Calculated properties

| crystal | symmetry | method | calculated band gap [eV] |
|---|---|---|---|
| orthorhombic OV | Pmmn | r2SCANh | 2.9 |
| P2TeSe2 | C2/m | DFT-HSE06 | 0.9 |